Sc2PAs (P4/mmm, tetragonal), neutral hydrogen interstitial, supercell of 32 atoms by r2SCAN -> largest displacement of a host atom 0.109 angstrom
BaHfSe3 (P-1, triclinic) by HSE06 -> computed minimum direct band gap 0.900 eV
Hf5Si4 (P63/mcm, hexagonal) by PBEsol -> ΔHf -0.8 eV atom⁻¹
BaPdP(100) (I41md, tetragonal), 8.7 Å thick film by r2SCAN -> specific surface energy 0.8 J/m2
Ga3Al5P5As3 (Cm, monoclinic), neutral phosphorus vacancy defect (site 4 of 5), supercell of 32 atoms by TASK -> maximum local spin moment 0.107 Bohr magnetons
InGa4AlSb6 (Pm), neutral Sb-on-Ga antisite (site 2 of 4), 24-atom cell, from the pure elements by HSE06 (remark: doubtful: it includes the strain energy of another functional's geometry) -> E_f 2.1 eV
H2FePO5 (C2/c, monoclinic) by HSE06 (remark: not the ground state) -> unit cell dimension a 6.655 angstrom, cell parameter along the b axis 7.841 angstrom, unit cell dimension c 7.441 angstrom
BeOsSi (I4mm, tetragonal) by HSE03 -> electron effective mass m* 0.52 m0
Nb5B2As (Fmmm, orthorhombic), neutral nitrogen interstitial, supercell of 32 atoms by r2SCAN+SOC -> DOS near EF (about ±0.4 eV) 0.308 states/eV per atom
ZrPt2Si2(100) (P4/nmm, tetragonal), 7.8 Å thick film by r2SCAN -> specific surface energy 1.8 J/m2
ZnIn2S4 (P-42m, tetragonal) by PBEsol -> elastic stiffness coefficient c33 57.84 GPa, elastic stiffness coefficient c44 33.22 GPa, maximum phonon frequency at Γ (simulation cell) 325.0 cm-1, VRH Poisson's ratio 0.275, polycrystalline longitudinal sound velocity 4.119 km s⁻¹, speed of sound (shear waves, polycrystal) 2.296 km s⁻¹
Nb3Mo13 (Pm-3m, cubic), rhenium dopant on a molybdenum site (site 3 of 4), 1/26 substitution by HSE06 -> DOS near EF (about ±0.4 eV) 0.375 states/eV per atom